Computed values

## La5In3Br (space group P63/mcm)
r2SCAN results
density of states at the Fermi level: 0.74 per eV per atom

## VHf3S8 (space group C2/m)
r2SCAN+rVV10 results
density of states at the Fermi level: 0.072 per eV per atom

## BaAu4Ga (space group C2/m)
r2SCAN results
density of states at the Fermi level: 0.35 per eV per atom

## CoGa2 (space group I4/mmm)
r2SCAN results
density of states at the Fermi level: 0.39 per eV per atom

## CuNiTi (space group Pnma)
r2SCAN results
density of states at the Fermi level: 0.40 per eV per atom

## Co2Ba2As2N (space group P-1)
r2SCAN results
density of states at the Fermi level: 0.34 per eV per atom

## AlGaRh2Mg4 (space group P-6m2)
r2SCAN results
density of states at the Fermi level: 0.58 per eV per atom

## Ga2Au2Ca (space group I4/mmm)
r2SCAN results
density of states at the Fermi level: 0.44 per eV per atom

## VMg30YO32 (space group P4/mmm)
r2SCAN+U results
density of states at the Fermi level: 0.027 per eV per atom

## AgPd5Sc2 (space group Pbam)
r2SCAN results
density of states at the Fermi level: 0.21 per eV per atom

## Au2AgPtSr8 (space group P2/m)
r2SCAN results
density of states at the Fermi level: 0.51 per eV per atom

## Ga2Cu4Sr (space group I4/mcm)
r2SCAN results
density of states at the Fermi level: 0.39 per eV per atom

## Rh5Ho8C12 (space group C2/m)
r2SCAN results
density of states at the Fermi level: 0.19 per eV per atom

## Mg2Ni5ZnB2 (space group P4/mbm)
r2SCAN results
density of states at the Fermi level: 0.42 per eV per atom

## Zn6Au2Pt (space group Fmmm)
r2SCAN results
density of states at the Fermi level: 0.24 per eV per atom

## BiSr4AsN (space group Cmcm)
r2SCAN+rVV10 results
density of states at the Fermi level: 0.53 per eV per atom